{"formula": "α-quartz SiO2", "sg": "P3221", "case": "As on Si's site next to P on Si's site, charge +1, spin 1/2, about C1 symmetry, nucleus: O with 1 Si at 1.65 Å and 1 As at 1.78 Å, 1.78 Å from the atom with the most spin", "xc": "HSE06", "remark": "this charge is never the stable one", "Fermi contact hyperfine coupling a_iso of ¹⁷O [MHz]": -60.2, "A_dip(¹⁷O) (A∥ = A_iso + 2A_dip) [MHz]": -42.8, "¹⁷O quadrupole coupling constant [MHz]": -6.48, "ηQ": 0.80, "atomic spin population (Voronoi partitioning) [electrons]": 0.235, "PAW-sphere s spin population of the atom [electrons]": 0.008}
{"formula": "monoclinic hafnia", "sg": "P2₁/c", "case": "Co-on-Hf substitution, charge -1, spin 2, about C1 symmetry, nucleus: O with 1 Co at 1.92 Å and 2 Hf at 2.04 to 2.12 Å, 1.92 Å from the atom with the most spin", "xc": "DD-PBE0 on HSE06 geometries", "Fermi contact hyperfine coupling a_iso of ¹⁷O [MHz]": -19.2, "A_dip(¹⁷O) (A∥ = A_iso + 2A_dip) [MHz]": -4.54, "¹⁷O quadrupole coupling constant [MHz]": -2.53, "atomic spin population (Voronoi partitioning) [electrons]": 0.192}
{"formula": "alpha-aluminum oxide", "sg": "R3̄c", "case": "As-on-Al substitution, charge -3, spin 1/2, about C1 symmetry, nucleus: O with 4 Al at 1.82 to 2.02 Å, 2.82 Å from the atom with the most spin", "xc": "HSE06", "remark": "this charge is never the stable one", "Fermi contact hyperfine coupling a_iso of ¹⁷O [MHz]": -29.9, "A_dip(¹⁷O) (A∥ = A_iso + 2A_dip) [MHz]": -5.08, "¹⁷O quadrupole coupling constant [MHz]": 2.97, "ηQ": 0.56, "atomic spin population (Voronoi partitioning) [electrons]": 0.037, "PAW-sphere s spin population of the atom [electrons]": 0.003}
{"formula": "cubic yttria", "case": "Y-site vacancy, charge +2, spin 3/2, on the Y site with 6 O at a mean 2.28 Å, about C2 symmetry, nucleus: O with 3 Y at 2.17 to 2.23 Å, 3.13 Å from the atom with the most spin, mean of 2 alike", "xc": "PBEsol on HSE06 geometries", "remark": "the state is in doubt; the ground state is unsure", "Fermi contact hyperfine coupling a_iso of ¹⁷O [MHz]": -2.71, "A_dip(¹⁷O) (A∥ = A_iso + 2A_dip) [MHz]": -6.93, "¹⁷O quadrupole coupling constant [MHz]": 1.72, "atomic spin population (Voronoi partitioning) [electrons]": 0.159}
{"formula": "rutile stannic oxide", "sg": "P4₂/mnm", "case": "Sn-site vacancy, charge -3, spin 1/2, about C1 symmetry, nucleus: O with 2 Sn at 2.06 to 2.10 Å, with the most spin", "xc": "DD-PBE0 on HSE06 geometries", "Fermi contact hyperfine coupling a_iso of ¹⁷O [MHz]": -50.7, "A_dip(¹⁷O) (A∥ = A_iso + 2A_dip) [MHz]": -133, "¹⁷O quadrupole coupling constant [MHz]": -14.1, "atomic spin population (Voronoi partitioning) [electrons]": 0.908}
{"formula": "HZO", "sg": "Pc", "case": "N-on-O substitution, polar orthorhombic phase, Hf and Zr in alternate (001) planes, charge +2, spin 1/2, on the O site with 2 Hf and 1 Zr at a mean 2.11 Å, about C1 symmetry, nucleus: O with 1 N at 1.38 Å, 2 Hf at 2.21 to 2.29 Å and 1 Zr at 2.45 Å, 1.38 Å from the atom with the most spin", "xc": "HSE06", "Fermi contact hyperfine coupling a_iso of ¹⁷O [MHz]": -13.2, "A_dip(¹⁷O) (A∥ = A_iso + 2A_dip) [MHz]": -25.3, "¹⁷O quadrupole coupling constant [MHz]": -11.2, "ηQ": 0.44, "atomic spin population (Voronoi partitioning) [electrons]": 0.137, "PAW-sphere s spin population of the atom [electrons]": 0.002}
{"formula": "monoclinic zirconium dioxide", "case": "O-site vacancy paired with an O-site vacancy, charge -1, spin 1/2, on the O site with 4 Zr at a mean 2.21 Å and the O site with 4 Zr at a mean 2.21 Å, about Ci symmetry, nucleus: O with 3 Zr at 2.05 to 2.15 Å, 3.69 Å from the atom with the most spin, mean of 2 alike", "xc": "PBEsol on HSE06 geometries", "Fermi contact hyperfine coupling a_iso of ¹⁷O [MHz]": -2.08, "A_dip(¹⁷O) (A∥ = A_iso + 2A_dip) [MHz]": -0.35, "¹⁷O quadrupole coupling constant [MHz]": -0.36, "atomic spin population (Voronoi partitioning) [electrons]": 0.013}
{"formula": "anatase TiO2", "sg": "I41/amd", "case": "Al on Ti's site next to a vacancy of O, charge +2, spin 1/2, about C1 symmetry, nucleus: O with 3 Ti at 2.05 to 2.23 Å, with the most spin", "xc": "r2SCAN on HSE06 geometries", "remark": "the defect's images may have set the spin's place; in a test radical the isotropic part was over 25% off the all-electron value", "Fermi contact hyperfine coupling a_iso of ¹⁷O [MHz]": -96.9, "A_dip(¹⁷O) (A∥ = A_iso + 2A_dip) [MHz]": -120}
{"formula": "IGZO", "sg": "P2/m", "case": "Hf-on-In substitution paired with a Ga-site vacancy, Ga and Zn ordered in rows, charge -1, spin 1/2, on the In site with 6 O at a mean 2.19 Å, about C1 symmetry, nucleus: O with 2 Zn at 1.96 Å and 1 Ga at 2.17 Å, with the most spin", "xc": "HSE06", "Fermi contact hyperfine coupling a_iso of ¹⁷O [MHz]": -51.1, "A_dip(¹⁷O) (A∥ = A_iso + 2A_dip) [MHz]": -129, "¹⁷O quadrupole coupling constant [MHz]": -14.4, "ηQ": 0.10, "atomic spin population (Voronoi partitioning) [electrons]": 0.885, "PAW-sphere s spin population of the atom [electrons]": 0.013}
{"formula": "wurtzite ZnO", "sg": "P63mc", "case": "N on O's site, charge +1, spin 1, about C1 symmetry, nucleus: O with 4 Zn at 1.96 to 1.98 Å, 3.14 Å from the atom with the most spin", "xc": "PBEsol on HSE06 geometries", "remark": "this charge is never the stable one", "Fermi contact hyperfine coupling a_iso of ¹⁷O [MHz]": -2.16, "A_dip(¹⁷O) (A∥ = A_iso + 2A_dip) [MHz]": -3.37, "¹⁷O quadrupole coupling constant [MHz]": -0.47, "atomic spin population (Voronoi partitioning) [electrons]": 0.041}